DFT results

RPBE//rev-vdW-DF2 gives Ir(CH<sub>2</sub>CHCH<sub>2</sub>)* + O* → Ir* + CH<sub>2</sub>CH(CH<sub>2</sub>)O* on Ir(100) (remark: this method puts whole depositions too far uphill) a reaction energy E<sub>rxn</sub>, non-interacting separate adsorbates of 0.35 eV.